Calculated properties

We ran PBEsol on r²SCAN+rVV10 geometries on a free-standing (101) film of 6 cation layers cut from tetragonal (P42/nmc) HfO2 (indexed on a 3.6 × 3.6 × 5.2 Å cell, bare, doped with 1 Zr for Hf per 45 Å² cell, dopants in the second cation layer) (remark: the same calculation in r2SCAN+rVV10 missed its lab check; the doped film is only metastable; the doped film is only metastable with the dopants in the middle) and found that its segregation energy from the film's middle (negative if favorable) is 0.007 eV per Zr.